crystal, symmetry, system, measured, functional, remark, result
Na2NBr, P-6m2, "neutral Na vacancy (next to 6 Br), 32-atom cell", -, vdW-DF-C09, -, density of electronic states g(E) within roughly 0.4 eV on either side of the Fermi level 0.329 states/eV per atom
Ga4Se3S, "P3m1, #156", "point defect Si_Ga (site 3 of 4), 6.25% Si doping", -, DFT-LDA, -, calculated maximum bandgap in the neighbourhood of the Fermi energy 0.631 eV; calculated energy gap between occupied and unoccupied states 0.000 eV
In5P3As2, I-4m2, "(100) surface, 4.2 Å film", -, DFT (PBEsol), -, surface energy per unit area 0.5 J/m²
NbSi3C4, "P3m1, #156", "point defect Ga_Nb, 1 of 4 replaced", -, WC, doubtful: it includes the strain energy of another functional's geometry, substitutional energy 0.2 eV
CuPt-ordered Ga2PAs, -, "neutral point defect V_Ga (next to 1 As and 3 P), 28-site supercell, all Δμ = 0 relative to the elemental phases", -, SevenNet-0 (machine-learned potential), -, E_f 2.7 eV
Rb5CuSe3, P31m, "Sb substituting for Se, 1 in 9", -, DFT (PBE), -, net μ_spin per cell 1 μ_B; largest on-site spin moment 0.157 μ_B
Al2PAs(11-20) surface, "R3m, #160", 7.9 Å thin film, -, DFT (PBEsol), -, calculated bandgap energy 1.2 eV
AgGaAsBr(010) surface, "Cc, #9", 4.2 Å thin film, -, WC, -, calculated E_g^dir 2.232 eV
PtSeS, -, nanosheet, -, DFT (PBEsol), doubtful: the cell and its end members may not have kept one structure, enthalpy of mixing from the two-dimensional end members PtS2 and PtSe2 of the same structure type 2.984 meV atom⁻¹
MgZn2O3, Imm2, "(010) surface, 9.7 Å film", -, DFT (PBEsol), -, EA 4.5 eV
MgI2, -, nanosheet, -, HSE06@PBE, -, EA 2.2 eV
InGaMgO4, "R3m, #160", -, -, PBE0, -, calculated bandgap energy 4.4 eV
NaLiAl2S4(11-20) surface, "P3m1, #156", 9.6 Å thin film, -, DFT (PBE), -, valence band maximum below the vacuum level 5.8 eV
BiSb3Se2Te4, "P1, #1", "neutral point defect Bi_Sb (site 2 of 3), 30-site supercell, all Δμ = 0 relative to the elemental phases", -, PET-OMat-S+D3(BJ) (machine-learned potential), -, E_f -0.3 eV
Na4Fe3ZnAs4, "Pmm2, #25", "point defect Pb_As (next to 3 Fe and 1 Zn), 25% Pb doping", -, r2SCAN meta-GGA, -, density of electronic states g(E) within roughly 0.4 eV on either side of the Fermi level 0.392 states/eV per atom; spin polarisation of the electronic states near the Fermi level -24.06 %; net μ_spin per cell 9.715 μ_B; largest on-site spin moment 3.129 μ_B
SrFI, "P4/nmm, #129", "nanosheet, number of layers: 1", -, SevenNet-0+D3(BJ) (machine-learned potential), -, energy of cleavage 0.3 J/m²
zircon-type YVO4, -, "neutral point defect v_V, 36-site supercell, all Δμ = 0 relative to the elemental phases", -, r2SCAN meta-GGA, -, E_f 13.4 eV
W2MoN3, "P-6m2, #187", "neutral point defect B_i, (0001)-oriented, in-plane biaxial strain of +2%, supercell size 24 atoms", -, DFT (PBE), -, density of electronic states g(E) within roughly 0.4 eV on either side of the Fermi level 0.393 states/eV per atom
IrAgSi2, Pmn21, "(100) surface, 3.6 Å film", -, DFT (PBEsol), -, surface energy per unit area 1.3 J/m²
Al4P2AsSb, "Pmm2, #25", "point defect S_As, 1 of 4 replaced", -, DFT (PBEsol), -, calculated energy gap between occupied and unoccupied states 0.000 eV
zinc-blende MgSe, F-43m, "(110) surface, 6.3 Å film", "bulk MgSe (zinc blende, F-43m): band gap 4.05 eV (300 K)", r2SCAN meta-GGA, -, calculated bandgap energy 3.2 eV
VPtSi, -, "(110) film, about 8 Å thick (on the ordered crystal's own axes), with Zr for the outermost Si", -, DFT (PBEsol), -, mean NN distance 2.483 Å; vertical distance between the top and bottom atoms 7.063 Å; shortest interatomic distance between a substituted site and the remainder of the film 2.661 Å
In2GeSiO7, "Cm, #8", "neutral point defect V_O (site 2 of 5), 33-site supercell, all Δμ = 0 relative to the elemental phases", -, DFT-LDA, -, E_f 3.8 eV
K4Na4SiGe3As8, "C2, #5", -, -, DFT (PBE), doubtful, m_e* 0.15 mₑ